DFT results

crystal; system; method; remark; shortest bond length N-Al [Å]; longest bond length N-Al [Å]; bond length N-Al (to the adsorbate) [Å]
AlN(10-10) with one NH2 on each surface Al atom and one H on each surface N atom; "surface N atom (bonded to 3 Al, and to Al of the adsorbate; 1.7 Å below the adsorbate-free surface's top heavy atom) beside the adsorbed product of the step N-AlMe2* + NH3 → N-AlMe(NH2)* + CH4 (earlier: AlMe3 monomer binds at N-H and loses Me as CH4), coverage 1.08 per nm²"; r²SCAN+rVV10; the product may have lower forms; 1.88; 1.90; 1.93